Simulation summary

Compound; Symmetry; System; Theory; Remark; Result
ferroelectric orthorhombic HfO₂; -; C on the O site, 4-fold Hf-coordinated O site, mean distance 2.18 Å, total magnetic moment 0 μB for q = +2 and 1 μB for q = +1, metastable configuration for q = +2; DD-r2SCAN; "a lower electronic state was found; from an extrapolated curve; such barriers missed their lab check, and real ones can be far lower"; electron capture barrier Eb (classical, CCD, initial charge state q = +2) 1.19 eV
wurtzite GaN; P63mc; Ge on Ga's site next to Li on Ga's site, net spin 1 μB at charge 0 and 0 μB at charge -1; HSE06; "the carrier changes its orbital on the way; such barriers missed their lab check, and real ones can be far lower"; "electron capture barrier Eb (classical, CCD, initial charge state q = 0) 0.79 eV; Marcus-theory energy barrier to electron capture, initial charge 0 1.06 eV; Marcus-theory energy barrier to hole capture, initial charge -1 0.00 eV"
quartz (SiO₂); P3₂21; Ge on the Si site neighboring an O monovacancy, overall spin moment 1 μB when the defect charge is -1, 0 μB when it is -2; r2SCAN; "the same atoms are lower as another defect; such barriers missed their lab check, and real ones can be far lower"; "electron capture barrier Eb (classical, CCD, initial charge state q = -1) 0.27 eV; Marcus-theory energy barrier to electron capture, initial charge -1 0.26 eV"
monoclinic ZnGaInO₄; P2/m; Al on the Zn site neighboring a native O interstitial, ordered cation arrangement, net magnetization 1 μB (q = 0), 0 μB (q = -1); HISS; "one charge is never the lowest (negative U); such barriers missed their lab check, and real ones can be far lower"; "electron capture barrier Eb (classical, CCD, initial charge state q = 0) 0.01 eV; Marcus-theory energy barrier to electron capture, initial charge 0 0.00 eV; classical barrier for hole capture at charge state -1 (configuration-coordinate diagram) 0.21 eV; Marcus-theory energy barrier to hole capture, initial charge -1 0.03 eV"
β-Ga₂O₃; C2/m; Ti on the Ga site neighboring an O monovacancy, with the Ga site 6-coordinated by O (⟨d⟩ = 2.00 Å) and the O site 3-coordinated by Ga (⟨d⟩ = 1.87 Å), net spin moment 1 μ_B at q = +2, 0 μ_B at q = +1, q = +2 metastable; HISS; "one charge is never the lowest (negative U); the pair isn't bound at some charges; such barriers missed their lab check, and real ones can be far lower"; "electron capture barrier Eb (classical, CCD, initial charge state q = +2) 0.41 eV; Marcus-theory energy barrier to electron capture, initial charge +2 0.40 eV"
4H-SiC; -; antisite Si on the C sublattice neighboring a H interstitial, at a hexagonal (h) C lattice site, total spin moment 1 μB in the 0 charge state and 0 μB in the -1 charge state, a metastable rather than ground state in the -1 charge state; HISS; "one charge is never the lowest (negative U); such barriers missed their lab check, and real ones can be far lower"; "electron capture barrier Eb (classical, CCD, initial charge state q = 0) 0.33 eV; Marcus-theory energy barrier to electron capture, initial charge 0 0.12 eV; classical barrier for hole capture at charge state -1 (configuration-coordinate diagram) 1.05 eV; Marcus-theory energy barrier to hole capture, initial charge -1 0.35 eV"
wurtzite BeO; P63mc; interstitial H, net spin 1 μB at charge 0 and 0 μB at charge -1; DD-r2SCAN; "one charge is never the lowest (negative U); such barriers missed their lab check, and real ones can be far lower"; "electron capture barrier Eb (classical, CCD, initial charge state q = 0) 1.20 eV; Marcus-theory energy barrier to electron capture, initial charge 0 0.85 eV; classical barrier for hole capture at charge state -1 (configuration-coordinate diagram) 1.79 eV; Marcus-theory energy barrier to hole capture, initial charge -1 1.01 eV"
h-BN; P63/mmc; Mg on B's site, net spin 2 μB at charge +1 and 1 μB at charge 0; HISS; "it has rearranged away from the named sites; such barriers missed their lab check, and real ones can be far lower"; "classical barrier for hole capture at charge state 0 (configuration-coordinate diagram) 0.19 eV; Marcus-theory energy barrier to hole capture, initial charge 0 0.12 eV"